[phonons alone in r2SCAN, at 300 K] Ti5CdB8 (P-6m2, #187): mean free path of conduction electrons at 300 K with the r2SCAN meta-GGA = 19.0 nm
[r2SCAN+rVV10, from the Fermi surface] CsAu9Ga16 (P4/mmm, #123): ⟨ω_p⟩ = 4.96 eV
[r²SCAN] Be7GeN6 (C222, #21): ε_elec from r2SCAN = 4.61
[r2SCAN+rVV10] RbTlCdSe3 (Cc, #9): calculated band gap E_g = 1.15 eV